Simulation summary

[strained cells' stresses (r2SCAN+rVV10)] Bi₄SnTe₇ in P-3m1, No. 164: longitudinal modulus, as AMSET was given it = 58 GPa
[strained cells' stresses (r2SCAN)] LiCuIn₂Te₄ in I-4, No. 82: longitudinal modulus, as AMSET was given it = 58 GPa